Simulation summary

[r²SCAN+rVV10] a free-standing (110) film of 8 cation layers cut from cubic (Fm-3m) ZrO2, bare (remark: not checked against measurements; the film left that phase as it relaxed, and what it became depends on the search): average bond length d_avg of surface O coordinated to 3 metal atoms = 2.15 Å, average Bader charge of 3-fold coordinated surface O = -1.32 e
[r²SCAN+rVV10] slab model of the tetragonal HfO2 (101) surface (P42/nmc, free-standing, 5 cation layers), planes indexed using lattice constants 3.6, 3.6, 5.2 Å, after adsorption of 5 H2O on each face of the 45 Å² cell (remark: not checked against measurements; it may have no barrier to the lower form; only metastable): average bond length d_avg of surface O coordinated to 3 metal atoms = 2.10 Å, average Bader charge of 3-fold coordinated surface O = -1.32 e, average bond length d_avg of surface O coordinated to 4 metal atoms = 2.18 Å, average Bader charge of 4-fold coordinated surface O = -1.34 e, ⟨M–OH⟩ bond length for surface OH on 1 metal center = 2.07 Å, average Bader charge per surface OH with 1 cation neighbor = -0.67 e
[r²SCAN+rVV10] slab model of the monoclinic Hf0.5Zr0.5O2 (010) surface (P21/c, free-standing, 6 cation layers), Hf and Zr on alternating planes, each surface covered with 3 H2O per 27 Å² cell (remark: not checked against measurements; some molecules are loosely bound and turn easily; sensitive to the arrangement of H): average bond length d_avg of O coordinated to 3 metal atoms at the surface with higher E_vac = 2.10 Å, mean Bader charge q_B of oxygen with 3 cation neighbours at the face where the vacuum level is higher = -1.31 e, average bond length of 1-fold cation-coordinated OH at the termination with the higher vacuum level = 2.07 Å, mean QTAIM charge of OH bonded to 1 cation at the surface with the higher vacuum energy level = -0.68 e, mean bond length of OH with 2 nearest-neighbour cations at the face of higher vacuum energy = 2.14 Å, mean Bader charge on OH coordinated to 2 cations on the higher-vacuum-level side = -0.67 e
[r²SCAN+rVV10] a free-standing (01-12) film of 8 cation layers cut from α (corundum, R-3c) Al2O3, indexed on a 4.8 × 4.8 × 13.0 Å cell, with 2 H2O taken up on each face per 24 Å² cell (remark: not checked against measurements): average bond length d_avg of surface O coordinated to 3 metal atoms = 1.88 Å, average Bader charge of 3-fold coordinated surface O = -1.63 e, average bond length d_avg of surface O coordinated to 4 metal atoms = 1.92 Å, average Bader charge of 4-fold coordinated surface O = -1.68 e, ⟨M–OH⟩ bond length for surface OH on 1 metal center = 1.83 Å, average Bader charge per surface OH with 1 cation neighbor = -0.79 e
[r²SCAN+rVV10] isolated slab of 8 cation layers cleaved from bulk Fm-3m fluorite CeO2 parallel to (110), H2O coverage of 2 per 42 Å² on each side (remark: not checked against measurements): average bond length d_avg of surface O coordinated to 3 metal atoms = 2.28 Å, average Bader charge of 3-fold coordinated surface O = -1.14 e, ⟨M–OH⟩ bond length for surface OH on 1 metal center = 2.27 Å, average Bader charge per surface OH with 1 cation neighbor = -0.67 e, average bond length of surface OH bridging 3 metal atoms = 2.51 Å, average Bader charge of surface OH bonded to 3 cations = -0.66 e
[r²SCAN+rVV10] freestanding (11-20)-oriented film of wurtzite AlN (P63mc, 10 cation layers thick), H2O coverage of 3 per 27 Å² on each side (remark: not checked against measurements): average bond length d_avg of surface O coordinated to 3 metal atoms = 1.82 Å, average Bader charge of 3-fold coordinated surface O = -1.69 e
[r²SCAN+rVV10] freestanding (11-20)-oriented film of wurtzite ZnO (P63mc, 6 cation layers thick), before adsorption (remark: not checked against measurements): average bond length d_avg of surface O coordinated to 3 metal atoms = 1.89 Å, average Bader charge of 3-fold coordinated surface O = -1.21 e
[r²SCAN+rVV10] free-standing (10-11) film of 6 cation layers cut from hexagonal (P-3m1) La2O3, hkl relative to a 3.9 Å × 3.9 Å × 6.1 Å cell, unpassivated (remark: not checked against measurements): average bond length d_avg of surface O coordinated to 3 metal atoms = 2.33 Å, average Bader charge of 3-fold coordinated surface O = -1.35 e, average bond length d_avg of surface O coordinated to 4 metal atoms = 2.42 Å, average Bader charge of 4-fold coordinated surface O = -1.34 e
[r²SCAN+rVV10] free-standing TiO2(100) thin film (rutile, P42/mnm, 6 cation layers), (2×2) surface cell of 54 Å², 3 HCl adsorbed per side (remark: not checked against measurements; sensitive to the arrangement of H): average bond length d_avg of O coordinated to 3 metal atoms at the surface with higher E_vac = 1.97 Å, mean Bader charge q_B of oxygen with 3 cation neighbours at the face where the vacuum level is higher = -1.18 e, mean bond length of OH with 2 nearest-neighbour cations at the face of higher vacuum energy = 1.95 Å, mean Bader charge on OH coordinated to 2 cations on the higher-vacuum-level side = -0.57 e, average bond length of 1-fold cation-coordinated H2O at the termination with the higher vacuum level = 2.09 Å, mean QTAIM charge of H2O bonded to 1 cation at the surface with the higher vacuum energy level = 0.04 e